DFT results

Within PBEsol, polar orthorhombic (Pca21) Hf0.5Zr0.5O2 with C on 12.5% of the cation sites (unstressed, one Hf14Zr14C4O64 special quasi-random structure, single-domain, long axis labelled 1, positive 3 along the polarization relative to the fluorite parent phase) (remark: not checked against measurements) is found to have a piezoelectric modulus e31 of 1.24 C/m², a piezoelectric modulus e32 of -1.40 C/m², a piezoelectric modulus e15 of -0.05 C/m² and a piezoelectric modulus e24 of 1.16 C/m².

Within LDA, polar orthorhombic (Pca21) HfO2 with Ga on 12.5% of the cation sites and Ta on 12.5% of the cation sites (stress-free, one quasi-random Hf24Ga4Ta4O64 cell, single domain, axis 1 the long one and 3 along the polarization as counted from fluorite) (remark: not checked against measurements) is found to have a piezoelectric modulus e31 of -2.48 C/m², a piezoelectric modulus e32 of -1.74 C/m², a piezoelectric modulus e15 of -0.38 C/m² and a piezoelectric modulus e24 of 0.84 C/m².